Calculated properties

amorphous InGaZnO4 (cooled at 3 K/ps), Zn atom (with a share of the trapped electrons; neighbours O at 1.92, 2.09 and 2.11 Å; nearest metal Ga at 2.44 Å; 1.77 Å from the defect) at an O vacancy (charge 0; the missing O was bonded to 1 Ga and 2 Zn; nearest metals Ga at 1.4 Å, Zn at 1.8 Å, Zn at 1.9 Å, Ga at 2.9 Å and Ga at 3.0 Å) by HSE06 on r2SCAN geometries (remark: such values missed their lab check; a learned potential made the glass) => quadrupole coupling C_Q of ⁶⁷Zn -17.6 MHz, field-gradient asymmetry η 0.35